Computed values

Compound, System, Functional, Remark, Result
BaI2(101) with a NbTe2(10-1) overlayer, -, r²SCAN+rVV10, -, shortest interatomic distance across the interface 3.61 Å; interface dipole potential -0.31 eV
Pm-3m KMgH3(100) on Immm K2PtS2(011), -, r²SCAN+rVV10, -, W_sep 0.59 J m⁻²; shortest interatomic distance across the interface 2.55 Å; interface dipole potential -0.26 eV
"Si(100)–Hf5Si3 interface, with Li segregation", -, DFT (r2SCAN), -, energy per unit interface area 0.81 J m⁻²
MnTe(10-12) with a Sn(110) overlayer, -, r²SCAN+rVV10, -, shortest interatomic distance across the interface 2.93 Å; interface dipole potential 0.23 eV
Cd2SeTe(001)–VIr interface, -, DFT (r2SCAN), -, energy per unit interface area 1.37 J m⁻²
Au(111) on Ga2O3(01−12) (corundum structure), -, r²SCAN+rVV10, this method failed a lab check: a work of adhesion's change between two substrates, W_sep 1.11 J m⁻²; W_adh (upper limit 2 × metal surface energy) 1.11 J m⁻²; contact angle (CA) 95 deg
interface of CdSTe (Te fraction 0.8125) with CdTe on CdTe(001), -, HSE06+SOC, -, conduction band offset ΔEc (positive if lower in CdS0.1875Te0.8125) 0.207 eV; valence band offset ΔEv (positive if lower in CdTe) -0.051 eV; calculated energy gap of CdS0.1875Te0.8125 1.111 eV; calculated energy gap of CdTe 1.266 eV
Pb(111) with a Zr2Ni(110) overlayer, -, r²SCAN+rVV10, -, W_sep 2.39 J m⁻²; shortest interatomic distance across the interface 2.93 Å; work function difference (Zr2Ni minus Pb) -0.17 eV
F-43m BN(110) on P63/mmc Ti(0001), -, r²SCAN+rVV10, an idealized interface; this method failed its lab check, inverse areal capacitance of the interface with ions free to relax -1.8 m²/F; relaxed-ion EOT penalty -0.6 Å
WB2(0001)/ZnGa2O4(111) interface, -, r²SCAN+rVV10 with HSE06 band edges, this method failed a lab check: a barrier's change between two metals on one substrate, n-type Schottky barrier height 0.36 eV; p-type Schottky barrier height 4.06 eV
AlN(0001)–ZrRh3 interface, -, r²SCAN with HSE06 band edges, this method failed its lab check, n-type Schottky barrier height 3.17 eV; p-type Schottky barrier height 2.44 eV
Pd20Te7(01-12)/La2TiO5(100) interface, -, r²SCAN+rVV10 with HSE06 band edges, this method failed a lab check: a barrier's change between two metals on one substrate, n-type Schottky barrier height 2.22 eV; p-type Schottky barrier height 2.87 eV
interface between crystalline Al3Tc and a-ZrO2, -, r²SCAN with HSE06 band edges, a learned potential made the glass; doubtful, p-type Schottky barrier height 4.062 eV
"P-4m2 HgCdTe2(100) [zincblende (110)] on F-43m InSb(110), fit 2", -, r²SCAN+rVV10, not checked against measurements, valence band offset ΔEv (positive if lower in InSb) -0.38 eV; conduction band offset ΔEc (positive if lower in InSb) -0.22 eV
I41/amd YSi2(001) on P63/mmc LaSeF(10-10), -, r²SCAN+rVV10, this method failed a lab check: work of separation, W_sep 0.34 J m⁻²
Pnma NdScO3(001) on P21/m TiS3(10-1), -, r²SCAN+rVV10, -, W_sep 0.85 J m⁻²; shortest interatomic distance across the interface 1.81 Å; interface dipole potential -1.07 eV
HfS2(0001) with a LaTe(100) overlayer, -, r²SCAN+rVV10, this method failed a lab check: work of separation, W_sep 1.20 J m⁻²
Pd2B(010)/YF3(111) interface, -, r²SCAN+rVV10 with HSE06 band edges, this method failed a lab check: a barrier's change between two metals on one substrate, n-type Schottky barrier height 4.19 eV; p-type Schottky barrier height 6.12 eV
lithium metasilicate-structured Li2SiO3(100)/Rh(111) interface, -, r²SCAN+rVV10 with HSE06 band edges, -, n-type Schottky barrier height 3.42 eV
SiC(100) [F-43m]/SrS2(001) heterojunction, -, r²SCAN+rVV10 with HSE06 band edges, -, valence band offset ΔEv (positive if lower in SrS2) -0.85 eV; conduction band offset ΔEc (positive if lower in SrS2) -1.00 eV
KSmS2(10-14)/In4Te3(010) heterojunction, -, r²SCAN+rVV10 with HSE06 band edges, 4f levels left out, valence band offset ΔEv (positive if lower in In4Te3) -1.94 eV; conduction band offset ΔEc (positive if lower in In4Te3) 0.68 eV
interface between HfRu and a-ZrO2, -, DFT (r2SCAN), a learned potential made the glass, workfunction of the detached gate metal 3.700 eV; ideal work of separation with unrelaxed surfaces 3.704 J m⁻²
oxygen interstitial at the interface between type-A CoSi2(111) and Si(111), 1.95×10¹⁴ cm⁻², hybrid DFT (HSE06), the contact is strongly strained; a lone dopant may differ; an idealized interface; the same calculation in r2SCAN failed its lab check, ΔE (interstitial in Si bulk minus main interface site) 0.37 eV; ΔE (main interface site → interfacial interstitial site) 0.00 eV; ΔE (interstitial in CoSi2 interior minus main interface site) 1.53 eV
HfH2 on Ge(111), -, DFT (r2SCAN), -, energy per unit interface area 0.79 J m⁻²